First-principles data

Within ωB97X-D3(BJ), gaseous Hf(NMe2)3⁻ (singlet, anion of: tris(dimethylamido)hafnium) (remark: more diffuse functions might bind the anion more) is found to have a Hirshfeld charge on the Hf atom of 0.17 e and a Hirshfeld charge on each dimethylamido ligand of -0.39 e.